## Co6GaAl5 (Cmmm), +1% biaxial strain in the (001) plane, other dimensions held
r²SCAN results
mean distance to the nearest neighbour: 2.459 Å
shortest distance from Co to its first shell of neighbours: 2.454 Å
longest distance from Co to its first shell of neighbours: 2.475 Å

## FeNi (P4/mmm, #123), in the FePt lattice
PBEsol results
mean distance to the nearest neighbour: 2.657 Å
mean distance from the Ni site to its 12 nearest neighbours: 2.667 Å

## SrCaSe₄ (P4/nbm, #125), in the SrCaTe₄ lattice
HSE06 results
mean distance to the nearest neighbour: 2.766 Å
mean distance from the Se site to its first shell of neighbours: 2.431 Å

## Ti₅Ni₆Al (Immm, #71), in the Ti₅Ru₆Al lattice
r²SCAN results
mean distance to the nearest neighbour: 2.544 Å
mean distance from the Ni site to its first shell of neighbours: 2.772 Å

## ScRh₂PtB (P4/mmm, #123), in the ScRh₂NiB lattice
PBEsol results
mean distance to the nearest neighbour: 2.146 Å
mean distance from the Pt site to its 2 nearest neighbours: 1.925 Å

## Hf₂V₆SiGe₃ (C2, #5), in the Hf₂Ta₆SiGe₃ lattice
r²SCAN results
mean distance to the nearest neighbour: 2.586 Å
mean distance from the V site to its 15 nearest neighbours: 3.085 Å

## orthorhombic MnAl₆, sheared by +1.2% between the [001] and [100] axes
r²SCAN results
mean distance to the nearest neighbour: 2.478 Å
shortest distance from Mn to its first shell of neighbours: 2.414 Å
longest distance from Mn to its first shell of neighbours: 2.612 Å

## WCrPd₆ (Pmm2, #25), in the WCrNi₆ lattice
r²SCAN results
mean distance to the nearest neighbour: 2.483 Å
mean distance from the Pd site to its 12 nearest neighbours: 2.519 Å

## CrAsSiO (Pmmn, #59), up-down-up-down spin configuration
PBEsol results
mean distance to the nearest neighbour: 2.247 Å

## TaPt₂ (Fd-3m, #227), in the TaCo₂ lattice
r²SCAN results
mean distance to the nearest neighbour: 2.526 Å
mean distance from the Pt site to its 6 nearest neighbours: 2.389 Å

## CrGeO₄ (P-42₁m, #113), in the MoGeO₄ lattice
r²SCAN results
mean distance to the nearest neighbour: 1.947 Å
mean distance from the Cr site to its 6 nearest neighbours: 1.972 Å

## platinum pernitride (Pa-3, #205), +1.6% biaxial (001) strain at constant perpendicular cell length
HSE06 results
mean distance to the nearest neighbour: 1.636 Å
shortest distance from Pt to its first shell of neighbours: 2.072 Å
longest distance from Pt to its first shell of neighbours: 2.098 Å